The (100) face of tetragonal tantalum diboride (TaB2) (space group I4_1/amd) (7.9 Å slab) was studied in HSE06, where its calculated band gap equals 0.00 eV. When bulk TaB2 (P6/mmm) is measured, the band gap is 0 eV (metallic, no gap). The (110) face of cubic KNa2P (potassium sodium phosphide) (space group Fm-3m) (7.6 Å slab) was studied in SCAN+rVV10, where its electron affinity equals 2.79 eV. Within LDA, monoclinic MnAg4Au4Cu2 intermetallic (space group Cm) is found to have a density of states within about 0.4 eV of the Fermi level of 0.317 states/eV per atom, a spin polarisation near the Fermi level of -14.14 % and a largest spin moment on one atom of 3.905 μB. LiSc2Ni (space group P4/mmm) was studied in GAM, where its density of states within about 0.4 eV of the Fermi level equals 1.044 states/eV per atom. Within SCAN+rVV10, a Ca substitutional on Ba in B8 barium oxide (substituted fraction x = 1/18) is found to have a calculated widest gap near the Fermi level of 2.874 eV and a calculated gap between filled and empty levels of 2.874 eV. In the lab, undoped BaO (rocksalt, Fm-3m) shows a band gap of 4.0 eV. A (11-20) slab of SrAu2Ga2Sn intermetallic (thickness ≈ 9 Å, Cu substituted for the outermost Au) was studied in r2SCAN (remark: doubtful), where its density of states within about 0.2 eV of the Fermi level equals 0.380 states/eV per atom. The (100) surface of Ag2TeI4 (space group I4/m) (8.0 Å film) was studied in N12-SX, where its ionization potential equals 6.43 eV. Within HSE06, a neutral vacancy on the Cu sublattice in hexagonal Y2CuGeBi (space group P6_3/mmc) (30-site supercell, all Δμ = 0 relative to the elemental phases) (remark: doubtful: it includes the strain energy of another functional's geometry) is found to have a formation energy of 0.97 eV.